[r²SCAN+rVV10] SrIn₂P₂ (101̄0)/RbYS₂ (101̄4) interface: work of separation W_sep = 0.458 J/m^2, shortest interatomic distance across the interface = 2.64 Å, interfacial dipole energy = 1.17 eV
[r²SCAN+rVV10 with HSE06 band edges] Co₂Si (001) on a Ca₃PN (100) substrate, lattice match 3 (remark: this method failed a lab check: a barrier's change between two metals on one substrate): n-SBH = 1.36 eV, p-SBH = 0.256 eV
[r²SCAN+rVV10] F-43m ZnTe(111)B on P-3c1 Mg4Ta2O9(0001): work of separation W_sep = 1.08 J/m^2, shortest interatomic distance across the interface = 1.98 Å, interfacial dipole energy = 2.13 eV
[r²SCAN+rVV10] P4/nmm Bi2OS2(001) on Pnnm CaCl2(010): work of separation W_sep = 0.340 J/m^2, shortest interatomic distance across the interface = 3.01 Å, interfacial dipole energy = -1.33 eV
[r²SCAN] CuBC4N4 (P-43m), (110) surface: surface energy per unit area = 0.3 J/m^2
[r²SCAN] InP (001) contacted by Ti: areal energy density of the interface = -1.70 J/m^2
[r²SCAN+rVV10 with HSE06 band edges] ZnGa₂O₄ (100)/AlInP₂ (001) [zincblende (100)] junction, lattice match 3: VBO (ZnGa₂O₄ − AlInP₂) = -2.84 eV, CBO (ZnGa₂O₄ − AlInP₂) = -0.609 eV
[r²SCAN+rVV10] I-42d AgAlS2(101) on I4/mmm Rb2HgO2(001): work of separation W_sep = 0.313 J/m^2, shortest interatomic distance across the interface = 2.21 Å, interfacial dipole energy = 1.82 eV
[r²SCAN+rVV10 with HSE06 band edges] Zr (0001) on a Ba₃P₂O₈ (0001) substrate (remark: this method failed a lab check: a barrier's change between two metals on one substrate): n-SBH = 2.17 eV, p-SBH = 4.89 eV
[r²SCAN+rVV10] NiSi₂ (111)/Er₂O₂Se (0001) interface, lattice match 2 (remark: this method failed a lab check: work of separation): work of separation W_sep = 1.01 J/m^2
[r²SCAN] orthorhombic NiPSc (Pnma, orthorhombic): calculated bandgap = 0.0 eV
[r²SCAN+rVV10 with HSE06 band edges] rhombohedral MoS₂ (0001)/SrAl₄O₇ (110) junction: VBO (MoS₂ − SrAl₄O₇) = 1.01 eV, CBO (MoS₂ − SrAl₄O₇) = -3.17 eV
[r²SCAN+rVV10 with HSE06 band edges] RbLuS₂ (0001)/Ge (100) junction, lattice match 2: VBO (RbLuS₂ − Ge) = -0.447 eV, CBO (RbLuS₂ − Ge) = 2.11 eV
[r²SCAN+rVV10] Li (100)/LaZn₅ (112̄1) interface: work of separation W_sep = 1.55 J/m^2, shortest interatomic distance across the interface = 2.57 Å, work function difference (Li minus LaZn₅) = -0.816 eV
[r²SCAN] orthorhombic Ni₃Si₅Y₂ (Ibam, orthorhombic): bulk modulus B = 143 GPa
[r²SCAN with HSE06 band edges] Os3Ni on amorphous HfSiO4 (remark: a learned potential made the glass; doubtful): p-SBH = 4.12 eV
[r²SCAN+rVV10] Bi₂TeO₆ (010)/BaI₂ (100) interface, lattice match 2: work of separation W_sep = 0.765 J/m^2, shortest interatomic distance across the interface = 2.76 Å, interfacial dipole energy = -0.634 eV
[r²SCAN+rVV10] Pm-3m Ba3SnO(110) on I41/a BaAu2O4(112): shortest interatomic distance across the interface = 1.99 Å
[r²SCAN+rVV10] Bi (011̄2)/AlGaN₂ (100) [wurtzite (11-20)] interface: shortest interatomic distance across the interface = 2.83 Å, interfacial dipole energy = -0.555 eV
[r²SCAN+rVV10] MgAl₂O₄ (111)/MoSe₂ (0001) interface: work of separation W_sep = 0.765 J/m^2, shortest interatomic distance across the interface = 2.43 Å, interfacial dipole energy = -0.522 eV
[r²SCAN+rVV10 with HSE06 band edges] RbCaF₃ (110)/Cu₂GeSe₃ (010) junction: VBO (RbCaF₃ − Cu₂GeSe₃) = -5.65 eV, CBO (RbCaF₃ − Cu₂GeSe₃) = 2.58 eV
[r²SCAN+rVV10] AlPO₄ (0001)/trigonal SiO₂ (101̄0) interface, lattice match 2: shortest interatomic distance across the interface = 1.67 Å
[r²SCAN] SiGe (001) contacted by Ho: areal energy density of the interface = -2.57 J/m^2
[r²SCAN+rVV10] RhTe (101̄0)/ZnGa₂O₄ (110) interface (remark: this method failed a lab check: work of separation): work of separation W_sep = 0.918 J/m^2
[r²SCAN] cubic Au₃Pa (Fm3̄m, cubic): enthalpy of formation = -0.4 eV/atom
[r²SCAN+rVV10] WO₃ (1̄01)–Pd (111) interface (remark: this method failed a lab check: a work of adhesion's change between two substrates): work of separation W_sep = 0.550 J/m^2, adhesion work (no more than twice the surface energy of the metal) = 0.555 J/m^2, equilibrium contact angle = 135 °
[r²SCAN+rVV10] ZrTe₂ (0001)/CoSi₂ (111) interface: work of separation W_sep = 0.516 J/m^2, shortest interatomic distance across the interface = 2.70 Å, work function difference (ZrTe₂ minus CoSi₂) = -0.254 eV
[r²SCAN with HSE06 band edges] InAs (110) contacted by Pt (remark: this method failed a lab check: a barrier's change between two contacts on one III–V crystal; this method failed a lab check: a barrier's change between two nitrides or other such compounds on Si or Ge): n-SBH = -0.312 eV, p-SBH = 0.561 eV
[r²SCAN+rVV10] triclinic HfZrO₄ (001) [baddeleyite (001)]/Bi₂Te₂S (0001) interface: work of separation W_sep = 0.328 J/m^2, shortest interatomic distance across the interface = 3.05 Å, interfacial dipole energy = 0.345 eV
[r²SCAN] tetragonal Co₄GeMn₃ (I4/mmm, tetragonal): shear modulus μ = 116 GPa, E = 293 GPa
[r²SCAN+rVV10 with HSE06 band edges] Cmc21 Cs2S3(110) on R-3m Bi2Te3(0001): VBO (Cs₂S₃ − Bi₂Te₃) = 0.570 eV, CBO (Cs₂S₃ − Bi₂Te₃) = 2.72 eV
[r²SCAN+rVV10 with HSE06 band edges] Ca₄P₂O (001)/HfSe₃ (001) junction: VBO (Ca₄P₂O − HfSe₃) = 0.122 eV, CBO (Ca₄P₂O − HfSe₃) = 1.33 eV